Computed values

compound; symmetry; method; result
monoclinic C6H4N10S2Zn; #15; r2SCAN+rVV10; "ratio of bulk to shear moduli (K/G) 2.87; longitudinal speed of sound 3.46 km/s; shear-wave speed cs 1.69 km/s; Debye sound velocity vD 1.89 km/s; T_Debye 243 K; κL,min 0.70 W/m-K"
cubic CuAuSb; #216; DFT-r2SCAN; "Cu-3d N(EF) per eV per Cu atom 0.12; Au-5d N(EF) per eV per Au atom 0.12; Sb-5s N(EF) per eV per Sb atom 0.038; Sb-5p N(EF) per eV per Sb atom 0.57"
monoclinic K2ThI4Br2; #12; r2SCAN+rVV10; "energy above the ground-state hull 28 meV/atom; cohesive energy 3.56 eV per atom; ρ_calc 4.33 g/cm³; formation energy per atom including spin-orbit coupling -1.668 eV per atom"
triclinic K2Ca4USi4O16; #2; DFT-r2SCAN; "energy above the ground-state hull 3 meV/atom; cohesive energy 6.12 eV per atom; ρ_calc 3.59 g/cm³; formation energy per atom including spin-orbit coupling -3.176 eV per atom"